Computed values

Compound	System	Theory	Remark	Result
amorphous InGaZnO4	O atom (bonded to 2 In and 1 Zn; 3.34 Å from the defect) at an O vacancy (charge 0; the missing O was bonded to 2 In and 2 Zn; nearest metals In at 1.4 Å, Zn at 1.8 Å, In at 2.4 Å, Zn at 2.8 Å and In at 3.8 Å)	DFT-r2SCAN	such values missed their lab check; a learned potential made the glass	quadrupole coupling C_Q of ¹⁷O -2.28 MHz; field-gradient asymmetry η 0.42
amorphous indium-gallium oxide (1:5 In:Ga)	O atom (bonded to 3 Ga; 3.09 Å from the defect) at interstitial H (charge -1; as a hydroxyl; nearest metals Ga at 2.6 Å, Ga at 2.6 Å, Ga at 2.7 Å, Ga at 2.8 Å and Ga at 2.8 Å)	HSE06 on r²SCAN geometries	such values missed their lab check; a learned potential made the glass; metals trap two of the electrons, and in HSE06 such forms are almost never as stable as charge +1; includes a lasting rearrangement of the glass	quadrupole coupling C_Q of ¹⁷O -4.08 MHz
amorphous oxide with a metal composition of In:Ga:Zn = 2:1:3	O atom (bonded to 3 In and 1 Zn; 3.33 Å from the defect) at an O vacancy (charge +2; the missing O was bonded to 2 In and 2 Zn; nearest metals Zn at 2.5 Å, Zn at 2.5 Å, In at 2.5 Å, In at 3.0 Å and Zn at 3.1 Å)	DFT-r2SCAN	such values missed their lab check; a learned potential made the glass	quadrupole coupling C_Q of ¹⁷O 2.76 MHz; field-gradient asymmetry η 0.46
amorphous In-Ga-Zn oxide (In:Ga:Zn = 3:1:1)	O atom (bonded to 2 In and 1 Ga at 1.83 to 2.12 Å), defect-free, quenched sample 3	LAK on r²SCAN geometries	such values missed their lab check; a learned potential made the glass	quadrupole coupling C_Q of ¹⁷O 4.06 MHz
amorphous gallium-zinc oxide (1:1 Ga:Zn)	O atom (bonded to 2 Ga and 1 Zn at 1.83 to 2.02 Å), quenched structure 2, no defects	r²SCAN with semicore states	such values missed their lab check; a learned potential made the glass	quadrupole coupling C_Q of ¹⁷O 4.53 MHz
amorphous In-Zn oxide (In:Zn = 1:2)	O atom (bonded to 2 In and 2 Zn; 3.00 Å from the defect) at an O vacancy (charge +2; the missing O was bonded to 3 In and 1 Zn; nearest metals In at 2.3 Å, Zn at 2.5 Å, In at 2.7 Å, In at 3.2 Å and In at 3.3 Å)	LAK on r²SCAN geometries	such values missed their lab check; a learned potential made the glass	quadrupole coupling C_Q of ¹⁷O 2.54 MHz
amorphous indium-zinc oxide (1:3 In:Zn)	O atom (bonded to 3 In and 1 Zn; 3.41 Å from the defect) at an O vacancy holding one H (charge -1; as H on metal; the missing O was bonded to 2 In and 2 Zn; nearest metals Zn at 1.8 Å, In at 2.0 Å, In at 2.3 Å, Zn at 2.4 Å and Zn at 3.3 Å)	HSE06 on r²SCAN geometries	such values missed their lab check; a learned potential made the glass; it may ionize in a larger cell; metals trap two of the electrons, and in HSE06 such forms are almost never as stable as charge +1; the sign means little, as η is near 1	quadrupole coupling C_Q of ¹⁷O 1.61 MHz
amorphous In-Zn oxide (In:Zn = 1:1)	O atom (bonded to 3 In and 1 Zn at 2.12 to 2.35 Å), defect-free, quenched sample 3	DFT-r2SCAN	such values missed their lab check; a learned potential made the glass	quadrupole coupling C_Q of ¹⁷O 3.63 MHz; field-gradient asymmetry η 0.48
amorphous In-Ga-Zn oxide (In:Ga:Zn = 5:1:3)	O atom (bonded to 1 In and 2 Zn; 2.58 Å from the defect) at an O vacancy (charge +2; the missing O was bonded to 1 In, 1 Ga and 2 Zn; nearest metals Zn at 2.0 Å, Zn at 2.3 Å, In at 2.6 Å, Ga at 2.9 Å and Ga at 3.2 Å)	DFT-r2SCAN	such values missed their lab check; a learned potential made the glass; includes a lasting rearrangement of the glass	quadrupole coupling C_Q of ¹⁷O 4.54 MHz; field-gradient asymmetry η 0.04
amorphous indium-gallium oxide (1:1 In:Ga)	O atom (bonded to 1 In and 2 Ga; 2.93 Å from the defect) at interstitial H (charge -1; as a hydroxyl; nearest metals Ga at 2.6 Å, In at 2.6 Å, In at 2.6 Å, In at 2.7 Å and In at 3.2 Å)	HSE06 on r²SCAN geometries	such values missed their lab check; a learned potential made the glass; it may ionize in a larger cell; metals trap two of the electrons, and in HSE06 such forms are almost never as stable as charge +1	quadrupole coupling C_Q of ¹⁷O 6.13 MHz
amorphous oxide with a metal composition of In:Ga:Zn = 3:1:2	O atom (bonded to 3 In; 2.70 Å from the defect) at an O vacancy holding two H (charge 0; as two H on metals; the missing O was bonded to 2 In and 1 Ga; nearest metals In at 1.8 Å, Ga at 2.1 Å, In at 2.4 Å, Ga at 3.1 Å and Zn at 3.4 Å)	LAK on r²SCAN geometries	such values missed their lab check; a learned potential made the glass; includes a lasting rearrangement of the glass	quadrupole coupling C_Q of ¹⁷O 4.66 MHz
amorphous oxide with a metal composition of In:Ga:Zn = 2:1:1	O atom (bonded to 2 In and 1 Ga; 2.83 Å from the defect) at an O vacancy (charge 0; the missing O was bonded to 1 In and 2 Ga; nearest metals In at 1.5 Å, Ga at 1.7 Å, Ga at 2.8 Å, Zn at 3.2 Å and Zn at 3.3 Å)	HSE06 on r²SCAN geometries	such values missed their lab check; a learned potential made the glass	quadrupole coupling C_Q of ¹⁷O -4.11 MHz
amorphous In-Ga-Zn oxide (In:Ga:Zn = 1:3:6)	O atom (bonded to 2 In and 1 Zn; 3.52 Å from the defect) at interstitial H (charge -1; as H on metal; nearest metals Ga at 1.6 Å, Zn at 2.1 Å, In at 2.7 Å, Zn at 3.2 Å and Ga at 3.3 Å)	DFT-r2SCAN	such values missed their lab check; a learned potential made the glass; usually not the lowest form at this charge; includes a lasting rearrangement of the glass	quadrupole coupling C_Q of ¹⁷O 5.14 MHz; field-gradient asymmetry η 0.50
amorphous oxide with a metal composition of In:Ga:Zn = 1:3:2	O atom (bonded to 1 In, 1 Ga and 2 Zn; 2.54 Å from the defect) at an O vacancy holding one H (charge -1; as H on metal; the missing O was bonded to 1 Ga and 3 Zn; nearest metals Ga at 1.6 Å, Zn at 1.6 Å, Ga at 2.0 Å, Ga at 3.2 Å and Ga at 3.3 Å)	HSE06 on r²SCAN geometries	such values missed their lab check; a learned potential made the glass; it may ionize in a larger cell; metals trap two of the electrons, and in HSE06 such forms are almost never as stable as charge +1; the sign means little, as η is near 1	quadrupole coupling C_Q of ¹⁷O -3.39 MHz
amorphous oxide with a metal composition of In:Ga:Zn = 1:2:1	O atom (bonded to 1 In and 2 Ga; 3.19 Å from the defect) at interstitial H (charge +1; as a hydroxyl; nearest metals Ga at 2.4 Å, Ga at 2.4 Å, Ga at 2.7 Å, Ga at 2.8 Å and Ga at 3.2 Å)	LAK on r²SCAN geometries	such values missed their lab check; a learned potential made the glass; includes a lasting rearrangement of the glass	quadrupole coupling C_Q of ¹⁷O 5.00 MHz
amorphous oxide with a metal composition of In:Ga:Zn = 10:1:1	O atom (neighbours In at 2.09 Å (which has 5 O), In at 2.10 Å (5 O), In at 2.21 Å (6 O); 2.7 Å from the defect) at an O vacancy holding one H (charge +1; as H on metal; the missing O was bonded to 3 In and 1 Zn; nearest metals In at 2.1 Å, In at 2.2 Å, Zn at 2.4 Å, In at 2.8 Å and In at 3.4 Å)	HSE06 on r²SCAN geometries	such values missed their lab check; a learned potential made the glass	quadrupole coupling C_Q of ¹⁷O 1.70 MHz; field-gradient asymmetry η 0.33